Computed values

[AM05] cubic ordered Hf0.5Zr0.5V2 (F-43m, no. 216), neutral vacant hafnium site (Va(Hf)), 24-atom cell, from the pure elements (remark: doubtful: it includes the strain energy of another functional's geometry): E_f = 3.5 eV
[r²SCAN] triclinic Al3 As3 Ga5 P5 (P1, no. 1), neutral vacant gallium site (VGa) (site 3 of 5), 32-atom cell, from the pure elements: E_f = 2.8 eV
[r²SCAN+rVV10] YCu4Zn2 (I4/mmm), neutral Cu vacancy, 28-atom cell, from the pure elements: E_f = 0.9 eV
[SCAN] tetragonal Cr3 V2 (I4/mmm, no. 139), neutral vanadium on the chromium site (14-fold site), 25-atom cell, V-rich (remark: doubtful: it includes the strain energy of another functional's geometry): E_f = -0.1 eV
[PET-OMat-S+D3(BJ) (machine-learned potential)] orthorhombic Br12 Ca2 Hf1 Th1 (Pmm2, no. 25), neutral vacant bromine site (VBr) (site 3 of 8), 32-atom cell, from the pure elements: E_f = 3.2 eV
[GGA-PBEsol] triclinic C5 Ta1 Ti5 (P-1, no. 2), neutral tantalum on the titanium site (TaTi) (site 2 of 3), 33-atom cell, from the pure elements (remark: doubtful: it relaxed to a cell whose proportions differ from the given one's by over 8%): E_f = 0.2 eV
[rev-vdW-DF2] rhombohedral Al1 Co1 Ir1 Ta1 (R3m, no. 160), neutral vacant iridium site (VIr), 32-atom cell, from the pure elements (remark: doubtful: it includes the strain energy of another functional's geometry): E_f = 2.6 eV
[optB88-vdW] monoclinic Al1 As1 In2 Sb2 (Pm, no. 6), neutral antimony on the indium site (SbIn) (site 4 of 4), 24-atom cell, from the pure elements (remark: doubtful: it includes the strain energy of another functional's geometry): E_f = 1.4 eV
[HSE] In8PAs6Sb (Cm), neutral As vacancy (site 4 of 6), 32-atom cell, from the pure elements (remark: doubtful: it includes the strain energy of another functional's geometry): E_f = 2.5 eV
[GGA-PBEsol] hexagonal Co7 Ge2 Si2 (P-6m2, no. 187), neutral vacant cobalt site (VCo) (next to 5 Co, 3 Ge and 3 Si), 33-atom cell, from the pure elements: E_f = 1.3 eV
[MACE-MPA-0 (machine-learned potential)] Nb5S2 (P-1), neutral C interstitial, 28-atom cell, S-rich: E_f = -0.6 eV
[HSE] cubic antiperovskite Na3TeH, neutral copper in an interstitial position (Cu(i)), 40-atom cell, from the pure elements (remark: doubtful: it includes the strain energy of another functional's geometry): E_f = 3.1 eV
[DFT-LDA] monoclinic As4 Ca5 P4 (C2/m, no. 12), neutral vacant arsenic site (VAs), 26-atom cell, from the pure elements (remark: doubtful: it includes the strain energy of another functional's geometry): E_f = 1.9 eV
[optB88-vdW] WMo8 (I4/mmm), neutral W-on-Mo antisite (next to 8 Mo), 27-atom cell, W-rich (remark: doubtful: it includes the strain energy of another functional's geometry): E_f = 0.0 eV
[WC] tetragonal As2 Zn1 (I4122, no. 98), neutral interstitial arsenic (As(i)), 24-atom cell, As-rich: E_f = 1.8 eV
[SevenNet-l3i5 (machine-learned potential)] hexagonal Au1 Cu6 Sn5 (P-6m2, no. 187), neutral interstitial copper (Cu(i)), 36-atom cell, from the pure elements: E_f = -0.6 eV